DFT results

| formula | symmetry | system | lab value | theory | remark | result |
|---|---|---|---|---|---|---|
| Co₃Ni₄Al₄ | P3m1, #156 | - | - | MACE-MPA-0 (machine-learned potential) | - | lowest Γ-point phonon frequency excluding acoustic modes (imaginary reported as negative) 77.49 cm⁻¹ |
| tungsten silicide (WSi₂) | Immm, #71 | at the lattice parameters of TiSi₂ | - | DFT-PBEsol | - | average nearest-neighbor distance ⟨dNN⟩ 2.623 angstrom; avg. NN distance at the W site (12 neighbors) 2.705 angstrom |
| RbLaNiO₃ | Imm2, #44 | 2 GPa | - | DFT-PBEsol | - | volume per atom 14.4 Å³ per atom |
| NbNiSi | F4̄3m, #216 | 3 GPa | - | DFT (LDA) | - | lowest Γ-point phonon frequency excluding acoustic modes (imaginary reported as negative) 273.6 cm⁻¹ |
| GaNb₂AsS₄ | P3̄m1, #164 | - | - | LAK | doubtful | near-Fermi-level density of states (DOS, window half-width ≈ 0.2 eV) 0.362 states/eV per atom |
| ordered Sn₀.₁₂₅Ge₀.₆₂₅Si₀.₂₅ | P3m1, #156 | ε_[0001] = -1%, uniaxial | - | DFT-r2SCAN | - | lattice parameter along the a axis 4.042 angstrom; length of lattice vector c 13.18 angstrom; ρ_calc 4.790 g/cm³; average nearest-neighbor distance ⟨dNN⟩ 2.439 angstrom; shortest Sn nearest-neighbour distance 2.546 angstrom; longest Sn bond length in the first coordination shell 2.616 angstrom |
| WMo₃Se₃Te₅ | P3m1, #156 | - | - | vdW-DF-C09 | - | average electron effective mass 0.70 m₀ |
| h-BN | P63/mmc | +0.8% uniaxial strain along [11-20] | unstrained BN (hexagonal, P63/mmc): band gap 6.4 eV (approximate) | HSE06@PBE | - | calculated band gap 4.75 eV |
| ordered W₀.₅Mo₀.₅N | P6₃/mmc, #194 | - | - | DFT-PBE | without LO-TO splitting | highest-frequency Γ mode without LO–TO splitting 558 cm⁻¹ |
| Co5Pd3 | C2/m | -1.5% uniaxial strain along [010] | - | DFT-PBEsol | - | volume per atom 12.1 Å³ per atom |
| Ga₂AlPAs₂ | P3m1, #156 | under biaxial strain of -0.75% in the (112̄0) plane | - | DFT-r2SCAN | - | average electron effective mass 0.36 m₀ |
| rubidium auride (RbAu) | Pm3̄m, #221 | under biaxial strain of +0.75% in the (001) plane | - | DFT-r2SCAN | - | calculated minimum direct energy gap 2.154 eV |